Calculated properties

According to DFT-r2SCAN, CuGe₂N₃ [No. 36] has a net magnetization of 0.00 μB per atom.
According to r²SCAN+U+rVV10, Co(H₂PO₂)Cl·H₂O [No. 61] has a net magnetization of 0.00 μB per atom.
According to DFT-r2SCAN, Cr₃Co₃C [No. 227] (remark: the magnetic order is undecided) has a net magnetization of 0.70 μB per atom.
At the r²SCAN+U level, Ga₂GeO₅ [No. 59] shows a net magnetization of 0.00 μB per atom.